* IrNiCu4 in P4/mmm, (101) surface, 10.1 Å film: SevenNet-l3i5 (machine-learned potential) surface energy 1.9 J/m2
* monoclinic Ag<sub>3</sub>Cu<sub>4</sub>(010) in Cm, 6.9 Å film: PET-OMAD-S (machine-learned potential) surface energy 1.5 J/m2
* trigonal IrCo<sub>4</sub>Ni<sub>3</sub>(11-20) in P3m1, 6.3 Å film: r2SCAN surface energy 2.4 J/m2
* monoclinic K<sub>2</sub>HOBr(100) in P2<sub>1</sub>/m, 6.3 Å film: LDA (remark: doubtful: it includes the strain energy of another functional's geometry) surface energy 0.3 J/m2
* monoclinic TlCu<sub>3</sub>Se<sub>2</sub>(110) in C2/m, 11.1 Å film: r2SCAN surface energy 0.3 J/m2
* orthorhombic Ta<sub>11</sub>Ru(001) in Immm, 13.7 Å film: SevenNet-0 (machine-learned potential) surface energy 2.5 J/m2
* TiNbO4 in Pmma, (100) surface, 3.9 Å film: r²SCAN+D3(BJ) (remark: doubtful: it includes the strain energy of another functional's geometry) surface energy 0.5 J/m2
* trigonal Pb<sub>2</sub>SnSeTe<sub>2</sub>(11-20) in P3m1, 8.9 Å film: HSE06 surface energy 0.2 J/m2